MnP₃O₉ (P2₁2₁2₁, no. 19) by HSE06 -> theoretical bandgap energy 3.62 eV
Ba₁₁W₄O₂₃ (P1, no. 1) by HSE06 -> theoretical bandgap energy 4.59 eV
Cs₂BaP₄O₁₂ (I-4, no. 82) by HSE06 -> theoretical bandgap energy 7.41 eV
MgZrMo₃O₁₂ (Pna2₁, no. 33) by HSE06 -> theoretical bandgap energy 4.98 eV
Li3Sc2VO6 (P-1) by HSE06 -> theoretical bandgap energy 2.92 eV
Ca₅TiSn₄(BO₃)₁₀ (P-1, no. 2) by HSE06 -> theoretical bandgap energy 4.99 eV
LiPdInF6 (P42nm) by HSE06 -> theoretical bandgap energy 4.19 eV
Sr₂Au₄Ga₃Sb (P-4m2, no. 115) by r²SCAN -> theoretical bandgap energy 0.00 eV
TlSmSnBr₆ (P312, no. 149) by HSE06 (remark: 4f levels left out) -> theoretical bandgap energy 3.90 eV
Au₄Ga₄Sn₃ (Immm, no. 71) by r²SCAN -> theoretical bandgap energy 0.00 eV
Sc₄Zn₃Si (R-3m, no. 166) by r²SCAN -> theoretical bandgap energy 0.00 eV
MgNiO₃ (Pnma, no. 62) by HSE06 -> theoretical bandgap energy 1.11 eV